DFT results

formula, space group, method, net magnetization [Bohr magnetons per atom]
Ta-Os-Ir compound Ta24Os5Ir3, "Im-3, no. 204", r2SCAN, 0.0
strontium zinc tin oxide (Sr7ZnSn8O24), "P-4m2, no. 115", r2SCANh, 0.0
tantalum vanadium telluride (Ta2VTe2), "I4/mmm, no. 139", r2SCAN+rVV10, 0.0
cesium copper oxide (CsCu3O2), "P-3m1, no. 164", r2SCAN, 0.0
calcium magnesium molybdenum sulfide (CaMgMo6S8), "P1, no. 1", r2SCAN+rVV10, 0.0
K2SbOF5, "P2_1/m, no. 11", r2SCAN, 0.0
Ca3LaN3, P63/mmc, r2SCAN, 0.0
Mg2SnSiP4, "Pc, no. 7", r2SCAN+rVV10, 0.0
CrVO3, R3c, HSE06, 0.0
Sc5Ge2S3, "C2/m, no. 12", r2SCAN, 0.0
W-Mn-Pt compound W7Mn2Pt3, "P4/mmm, no. 123", r2SCAN, 0.0
hafnium copper antimonide (Hf4Cu3Sb), "I4/mmm, no. 139", r2SCAN, 0.0